At the r²SCAN+rVV10 with HSE06 band edges level, a Cr_{In} center in ordered InAs₀.₇₅P₀.₂₅ in Pmm2 (Wyckoff position 1b at (0, 0.5, 0.02), most favourable chemical potential limit for the defect) shows a formation energy with Fermi level in mid gap of 1.84 eV. According to r²SCAN with HSE06 band edges, a Li_{Ca} center in double perovskite NaCa₂IO₆ (assuming phase equilibrium with the bulk decomposition products) (remark: further charges may be stable) has a formation energy with Fermi level in mid gap of 1.13 eV. According to r²SCAN+rVV10 with HSE06 band edges, a V_{Te} center in Nb₂SiTe₄ in P2₁/c (crystallographic site 4e at (0.38, 0.52, 0.62), synthesis conditions most favoring the defect) has a formation energy with Fermi level in mid gap of 2.30 eV. According to r²SCAN with HSE06 band edges, Cl on O's site in Li2Pt(IO3)6 in P3 (site 3d at 0.22 0.12 0.22, in equilibrium with the phases into which the crystal would decompose) (remark: further charges may be stable) has a formation energy with Fermi level in mid gap of 2.15 eV. According to r²SCAN with HSE06 band edges, C on O's site in BaSi2O5 in C2/c (site 8f at 0.24 0.44 0.78, in the growth that favours it most) has a formation energy with Fermi level in mid gap of 4.17 eV. At the r²SCAN with HSE06 band edges level, In on Zn's site in ZnPdF6 in R-3 (in the growth that favours it most) (remark: further charges may be stable) shows a formation energy with Fermi level in mid gap of 0.03 eV. According to r²SCAN with HSE06 band edges, a Mg_{Al} center in Sr₃Al₂P₄ in C2/c (growth conditions giving the lowest defect formation energy) (remark: further charges may be stable) has a formation energy with Fermi level in mid gap of 0.24 eV. According to r²SCAN+rVV10 with HSE06 band edges, Te vacancy in CdZnTe2 in Cm (site 2a at 0.31 0 0.32, in the growth that favours it most) (remark: further charges may be stable) has a formation energy with Fermi level in mid gap of 1.96 eV. At the r²SCAN with HSE06 band edges level, a Hᵢ center in PtSnTe in Pca2₁ (growth conditions giving the lowest defect formation energy) shows a formation energy with Fermi level in mid gap of 1.16 eV. At the r²SCAN+rVV10 with HSE06 band edges level, a Ge_{As} center in As₂SO₆ in P2₁2₁2 (growth conditions giving the lowest defect formation energy) shows a formation energy with Fermi level in mid gap of 0.96 eV. At the r²SCAN+rVV10 with HSE06 band edges level, a V_{Ge} center in LaInGeS₄ in P2₁ (growth conditions giving the lowest defect formation energy) shows a formation energy with Fermi level in mid gap of 0.35 eV. According to r²SCAN with HSE06 band edges, a Si_{B} center in Ba₆SrZr(BO₃)₆ in R-3 (growth conditions giving the lowest defect formation energy) (remark: further charges may be stable) has a formation energy with Fermi level in mid gap of 0.24 eV. At the r²SCAN with HSE06 band edges level, a C_{Sb} center in half-Heusler HfCoSb (growth conditions giving the lowest defect formation energy) shows a formation energy with Fermi level in mid gap of 5.34 eV. At the r²SCAN with HSE06 band edges level, a Ca_{Cu} center in CaCuAs in P6₃/mmc (growth conditions giving the lowest defect formation energy) shows a formation energy with Fermi level in mid gap of 2.65 eV. According to r²SCAN with HSE06 band edges, a Sn_{Bi} center in BiB₂O₄F in P3₂ (growth conditions giving the lowest defect formation energy) has a formation energy with Fermi level in mid gap of 0.98 eV. At the r²SCAN with HSE06 band edges level, Se vacancy in Zn3GaAlSe6 in R3 (site 3a at 0 0 0.29, in the growth that favours it most) (remark: further charges may be stable) shows a formation energy with Fermi level in mid gap of 2.48 eV. At the r²SCAN with HSE06 band edges level, a Li_{Ca} center in CaSc₂S₄ in Pnma (growth conditions giving the lowest defect formation energy) (remark: further charges may be stable) shows a formation energy with Fermi level in mid gap of 0.37 eV. At the r²SCAN with HSE06 band edges level, F on O's site in alpha-SrSiO3 in C2/c (site 8f at 0.22 0.41 0.38, in the growth that favours it most) shows a formation energy with Fermi level in mid gap of 0.13 eV. According to r²SCAN+rVV10 with HSE06 band edges, a Thᵢ center in ThNBr in P4/nmm (growth conditions giving the lowest defect formation energy) has a formation energy with Fermi level in mid gap of 5.54 eV. At the r²SCAN with HSE06 band edges level, a V_{N} center in wurtzite-derived Mg₂SbN₃ in Cmc2₁ (8b position, fractional coordinates 0.16, 0.17, 0.39, equilibrated with the material's decomposition products) (remark: further charges may be stable) shows a formation energy with Fermi level in mid gap of 0.43 eV. According to r²SCAN+rVV10 with HSE06 band edges, interstitial Cd in HgCdS2 in Pna21 (in the growth that favours it most) (remark: further charges may be stable) has a formation energy with Fermi level in mid gap of 0.88 eV. At the r²SCAN with HSE06 band edges level, O on As's site in BeZnGe2As4 in I-42m (in the growth that favours it most) (remark: further charges may be stable) shows a formation energy with Fermi level in mid gap of 3.99 eV. According to r²SCAN with HSE06 band edges, a V_{O} center in cubic Ag₂O in Pn-3m (assuming phase equilibrium with the bulk decomposition products) (remark: further charges may be stable) has a formation energy with Fermi level in mid gap of 0.34 eV. At the r²SCAN+rVV10 with HSE06 band edges level, an O_{Sb} center in Sr₅Al₂Sb₆ in Pnma (Wyckoff 8d, x = 0.17, y = 0.56, z = 0.17, optimal growth conditions for forming this defect) (remark: further charges may be stable) shows a formation energy with Fermi level in mid gap of 2.39 eV.